Computed values

Within r2SCAN, the Sc₅Si₂Te (001) surface (No. 140) (top layer Te, then 2 Sc and, on the other side, top layer 2 Sc, then ScSi₂) is found to have an average surface energy of 0.77 J/m^2 and an average isotropic surface stress (positive = tensile) of 0.7 N/m.
the ScMn₆Sn₆ (0001) surface (No. 191) (top layer 2 Sn, then Sn and, on the other side, top layer Sn, then 3 Mn) was studied in r2SCAN, where its average surface energy equals 0.80 J/m^2 and its average isotropic surface stress (positive = tensile) equals 1.3 N/m.
The (001) surface of Co3Pt5 (P4/mmm) (ending in Pt over Co, Pt and Pt and, on the other side, ending in Pt over Co, Pt and Co) was studied in r2SCAN, where its average surface energy equals 1.63 J/m^2 and its average isotropic surface stress (positive = tensile) equals 2.0 N/m.
Within r2SCAN, the Ca₂Pt₂Ga₃Sn (001) surface (No. 8) (top layer half a plane of Ga, then Pt and, on the other side, top layer half a plane of Ga, then Sn) is found to have an average surface energy of 1.04 J/m^2 and an average isotropic surface stress (positive = tensile) of 1.1 N/m.
the NiCu (0001) surface (No. 194) (top layer Ni, then Cu and, on the other side, top layer Cu, then Ni) was studied in r2SCAN, where its average surface energy equals 1.84 J/m^2 and its average isotropic surface stress (positive = tensile) equals 2.1 N/m.
Within r2SCAN, the Cu₂HgSiSeS₃ (111̄) surface (No. 8) (top layer half a plane of Hg, then S and Cu) is found to have an average surface energy of 0.43 J/m^2 and an average isotropic surface stress (positive = tensile) of -0.5 N/m.
Within r2SCAN, the C15 HfCo₂ (111) surface (No. 227) (top layer half a plane of Hf, then Co and, on the other side, top layer half a plane of Hf, then 3 Co) is found to have an average surface energy of 2.67 J/m^2 and an average isotropic surface stress (positive = tensile) of 3.0 N/m.
Within r2SCAN+rVV10, the (10-11) surface of Cs3Zr7BCl20 (R-3c) (ending in Cl over 2 Cl (out of ZrCl3), ZrCl2 (out of ZrCl4), ZrCl2 (out of ZrCl3) and Cl and, on the other side, ending in Cl (out of ZrCl3) over 2 Cl (out of ZrCl4), ZrCl (out of ZrCl3), Cl, Zr, Cl, 2 Cl and Zr) is found to have an average surface energy of 0.31 J/m^2, a height of occupied surface states above the valence-band maximum (VBM) of 0.20 eV and an average isotropic surface stress (positive = tensile) of 0.1 N/m.
Within r2SCAN, the Y₄C₃ (110) surface (No. 220) (top layer half a plane of C, then C and Y) is found to have an average surface energy of 1.64 J/m^2 and an average isotropic surface stress (positive = tensile) of 0.0 N/m.
Within r2SCAN, the Yb₃Pd₂Ga₉ (011) surface (No. 71) (top layer YbGa, then Pd and, on the other side, top layer Ga, then Ga and Yb) is found to have an average surface energy of 1.12 J/m^2 and an average isotropic surface stress (positive = tensile) of 0.5 N/m.
The (11-20) surface of Ba3Nb6Si4O26 (P-62m) (ending in O over 2 Nb and, on the other side, ending in 2 O over 2 O and Nb4O6) was studied in r2SCAN, where its average surface energy equals 1.44 J/m^2 and its average isotropic surface stress (positive = tensile) equals 0.4 N/m.
Within r2SCAN, the Fe₇Co (001) surface (No. 123) (top layer 2 Fe, then 2 Fe and FeCo and, on the other side, top layer 2 Fe, then FeCo) is found to have an average surface energy of 2.50 J/m^2 and an average isotropic surface stress (positive = tensile) of 1.8 N/m.
Within r2SCAN, the (01-12) surface of Sc2TeS (R3m) (ending in Te over Sc and, on the other side, ending in Sc over S, Sc and Te) is found to have an average surface energy of 0.83 J/m^2 and an average isotropic surface stress (positive = tensile) of 0.3 N/m.
The (11-1) surface of Be2Si2As3P (C2) (ending in BeSiAsP over BeAs and, on the other side, ending in SiAs over BeAs) was studied in r2SCAN, where its average surface energy equals 1.04 J/m^2, its depth of empty surface states below the conduction band minimum equals 0.67 eV and its average isotropic surface stress (positive = tensile) equals 0.7 N/m.
Within r2SCAN, the LaRh₃Ga₂ (0001) surface (No. 191) (top layer LaGa₂, then 3 Rh and, on the other side, top layer 3 Rh, then LaGa₂) is found to have an average surface energy of 1.92 J/m^2 and an average isotropic surface stress (positive = tensile) of 2.4 N/m.
Within r2SCAN, the CuAuGa₂O₄ (101̄2) surface (No. 187) (top layer half a plane of O, then CuO and, on the other side, top layer half a plane of O, then AuO) is found to have an average surface energy of 1.40 J/m^2, a depth of empty surface states below the conduction band minimum of 0.21 eV and an average isotropic surface stress (positive = tensile) of 1.0 N/m.
Within r2SCAN, the Y₄Mg₂C (110) surface (No. 65) (top layer half a plane of Mg, then Y) is found to have an average surface energy of 1.12 J/m^2 and an average isotropic surface stress (positive = tensile) of 0.8 N/m.
the YPdIn (101̄0) surface (No. 189) (top layer In, then Pd and, on the other side, top layer YPdIn, then In) was studied in r2SCAN, where its average surface energy equals 1.32 J/m^2 and its average isotropic surface stress (positive = tensile) equals 1.1 N/m.
Within r2SCAN, the LaSi₁₀ (112̄0) surface (No. 194) (top layer 2 Si, then Si and, on the other side, top layer LaSi₄, then 2 Si) is found to have an average surface energy of 0.80 J/m^2 and an average isotropic surface stress (positive = tensile) of 1.2 N/m.
Within r2SCAN, the PdAuBi₂ (101̄1) surface (No. 164) (top layer Bi, then Au and, on the other side, top layer Pd, then Bi) is found to have an average surface energy of 0.69 J/m^2 and an average isotropic surface stress (positive = tensile) of 0.5 N/m.
Within r2SCAN, the (001) surface of Ti4SiC2 (Cmcm) (ending in TiSi over Ti and, on the other side, ending in Ti over C) is found to have an average surface energy of 2.31 J/m^2 and an average isotropic surface stress (positive = tensile) of 2.3 N/m.
the Sc₆CoSb₂ (0001) surface (No. 189) (top layer Sc₃Sb₂, then Sc₃Co and, on the other side, top layer Sc₃Co, then Sc₃Sb₂) was studied in r2SCAN, where its average surface energy equals 1.27 J/m^2 and its average isotropic surface stress (positive = tensile) equals 0.5 N/m.
Within r2SCAN, the Fe₅B₂ (010) surface (No. 65) (top layer Fe, then Fe and Fe and, on the other side, top layer Fe, then B) is found to have an average surface energy of 2.67 J/m^2 and an average isotropic surface stress (positive = tensile) of 1.9 N/m.
Within r2SCAN, the Y₃Ge₇ (001) surface (No. 65) (top layer 5 Ge, then Y₃Ge₂ and, on the other side, top layer Y₃Ge₂, then 5 Ge) is found to have an average surface energy of 1.12 J/m^2 and an average isotropic surface stress (positive = tensile) of 1.3 N/m.
Within r2SCAN, the Ca₃CoRhO₆ (101̄1) surface (No. 167) (top layer Ca, then O and, on the other side, top layer O, then CaCo) is found to have an average surface energy of 1.19 J/m^2 and an average isotropic surface stress (positive = tensile) of -0.2 N/m.
the Ho₂CuGe₆ (100) surface (No. 38) (top layer Ho₂Ge₂, then CuGe₄ and, on the other side, top layer CuGe₄, then Ho₂Ge₂) was studied in r2SCAN, where its average surface energy equals 1.18 J/m^2 and its average isotropic surface stress (positive = tensile) equals 0.9 N/m.
Within r2SCAN, the NiCoCr₄S₈ (100) surface (No. 216) (top layer Ni, then Cr₂S₄ and, on the other side, top layer Cr₂S₄, then Co, Cr₂S₄ and Ni) is found to have an average surface energy of 0.78 J/m^2 and an average isotropic surface stress (positive = tensile) of 0.1 N/m.
The (10-11) surface of TmMn2 (P63/mmc) (ending in Tm over Tm and 2 Mn and, on the other side, ending in Mn over Mn and TmMn) was studied in r2SCAN, where its average surface energy equals 1.63 J/m^2 and its average isotropic surface stress (positive = tensile) equals 0.8 N/m.
the HfTiN (010) surface (No. 65) (top layer Ti₂N₂, then Hf and, on the other side, top layer Hf, then Hf) was studied in r2SCAN, where its average surface energy equals 2.39 J/m^2 and its average isotropic surface stress (positive = tensile) equals 3.0 N/m.
the Mg₅TiZn₆ (001) surface (No. 65) (top layer 3 Mg, then 3 Zn and, on the other side, top layer 3 Zn, then Mg₂Ti) was studied in r2SCAN, where its average surface energy equals 1.02 J/m^2 and its average isotropic surface stress (positive = tensile) equals 1.3 N/m.
Within r2SCAN+U, the MgTi₁₁O₂₀ (010) surface (No. 8) (top layer Ti₂O₂, then 2 O and, on the other side, top layer 2 O, then Ti₂O₂, Ti₂O₂, 2 O and MgTiO₂) is found to have an average surface energy of 1.15 J/m^2 and an average isotropic surface stress (positive = tensile) of 0.4 N/m.
the YbPd₂Si₂ (001) surface (No. 139) (top layer Yb, then Si and, on the other side, top layer Si, then 2 Pd) was studied in r2SCAN, where its average surface energy equals 1.57 J/m^2 and its average isotropic surface stress (positive = tensile) equals 0.1 N/m.